Simulation summary

Crystal & Case & Functional & Remark & Result \\
\hline
the gas-phase reaction Cr(CO)5(NMe3) → Cr(CO)5 + NMe3 & - & a collision-limit estimate on ωB97M-V//PBE0-D3(BJ) & not checked against measurements & log10 of an upper bound on the high-pressure rate constant in s⁻¹ (200 °C) 5.1; log10 of an upper bound on the high-pressure rate constant in s⁻¹ (300 °C) 7.4; log10 of an upper bound on the high-pressure rate constant in s⁻¹ (400 °C) 9.0 \\
gas-phase reaction Ti(SiH3)(NMe2)3 → Ti(SiH3)(NMe2)2 + NMe2 & - & a collision-limit estimate on CCSD(T)//PBE0-D3(BJ) & not checked against measurements & log10 of an upper bound on the high-pressure rate constant in s⁻¹ (200 °C) -20.8 \\
gas-phase reaction Hf(SiH3)(OMe)3 → Hf(OMe)3 + SiH3 & - & a collision-limit estimate on ωB97M(2)//PBE0-D3(BJ) & not checked against measurements & log10 of an upper bound on the high-pressure rate constant in s⁻¹ (200 °C) -12.0; log10 of an upper bound on the high-pressure rate constant in s⁻¹ (300 °C) -6.7; log10 of an upper bound on the high-pressure rate constant in s⁻¹ (400 °C) -2.9 \\
gas-phase reaction Pt(C5Me5)Me3 → PtMe3 + C5Me5 & - & a collision-limit estimate on ωB97M-V//PBE0-D3(BJ) & not checked against measurements & log10 of an upper bound on the high-pressure rate constant in s⁻¹ (200 °C) -13.9; log10 of an upper bound on the high-pressure rate constant in s⁻¹ (300 °C) -7.9; log10 of an upper bound on the high-pressure rate constant in s⁻¹ (400 °C) -3.7 \\
gas-phase reaction Hf(NHMe)(OMe)3 → Hf(OMe)3 + NHMe & - & a collision-limit estimate on CCSD(T)//PBE0-D3(BJ) & not checked against measurements & log10 of an upper bound on the high-pressure rate constant in s⁻¹ (200 °C) -24.6; log10 of an upper bound on the high-pressure rate constant in s⁻¹ (300 °C) -16.9; log10 of an upper bound on the high-pressure rate constant in s⁻¹ (400 °C) -11.5 \\
the gas-phase reaction TiCpH3 → TiCpH2 + H & - & a collision-limit estimate on ωB97M(2)//PBE0-D3(BJ) & not checked against measurements & log10 of an upper bound on the high-pressure rate constant in s⁻¹ (200 °C) -9.4; log10 of an upper bound on the high-pressure rate constant in s⁻¹ (300 °C) -4.8; log10 of an upper bound on the high-pressure rate constant in s⁻¹ (400 °C) -1.6 \\
gas-phase reaction Hf(OMe)3(SMe) → Hf(OMe)3 + SMe & - & a collision-limit estimate on ωB97M(2)//PBE0-D3(BJ) & not checked against measurements & log10 of an upper bound on the high-pressure rate constant in s⁻¹ (200 °C) -21.9; log10 of an upper bound on the high-pressure rate constant in s⁻¹ (300 °C) -14.7; log10 of an upper bound on the high-pressure rate constant in s⁻¹ (400 °C) -9.6 \\
gas-phase reaction AuMe3(NCMe) → AuMe3 + MeCN & NCMe: acetonitrile & a collision-limit estimate on ωB97M(2)//PBE0-D3(BJ) & not checked against measurements & log10 of an upper bound on the high-pressure rate constant in s⁻¹ (200 °C) 7.7; log10 of an upper bound on the high-pressure rate constant in s⁻¹ (300 °C) 9.5; log10 of an upper bound on the high-pressure rate constant in s⁻¹ (400 °C) 10.7 \\
gas-phase reaction Li(triaz) → Li + triaz & triaz: 1,3-diisopropyltriazenido & a collision-limit estimate on CCSD(T)//PBE0-D3(BJ) & not checked against measurements; the program warned about an electronic state & log10 of an upper bound on the high-pressure rate constant in s⁻¹ (200 °C) -23.9; log10 of an upper bound on the high-pressure rate constant in s⁻¹ (300 °C) -16.7; log10 of an upper bound on the high-pressure rate constant in s⁻¹ (400 °C) -11.7 \\
gas-phase reaction Cr(CO)5(CNMe) → Cr(CO)5 + CNMe & CNMe: methyl isocyanide & a collision-limit estimate on CCSD(T)//PBE0-D3(BJ) & not checked against measurements; the program warned about an electronic state & log10 of an upper bound on the high-pressure rate constant in s⁻¹ (200 °C) -3.8; log10 of an upper bound on the high-pressure rate constant in s⁻¹ (300 °C) 0.0; log10 of an upper bound on the high-pressure rate constant in s⁻¹ (400 °C) 2.7 \\
gas-phase reaction LaCp2(OEt) → LaCp2 + OEt & - & a collision-limit estimate on ωB97M-V//PBE0-D3(BJ) & not checked against measurements & log10 of an upper bound on the high-pressure rate constant in s⁻¹ (200 °C) -33.1; log10 of an upper bound on the high-pressure rate constant in s⁻¹ (300 °C) -23.9; log10 of an upper bound on the high-pressure rate constant in s⁻¹ (400 °C) -17.4 \\
gas-phase reaction Mo(CO)5(PF3) → Mo(CO)4(PF3) + CO & - & a collision-limit estimate on PBE0-D3(BJ) & not checked against measurements & log10 of an upper bound on the high-pressure rate constant in s⁻¹ (200 °C) -0.9; log10 of an upper bound on the high-pressure rate constant in s⁻¹ (300 °C) 2.4; log10 of an upper bound on the high-pressure rate constant in s⁻¹ (400 °C) 4.8 \\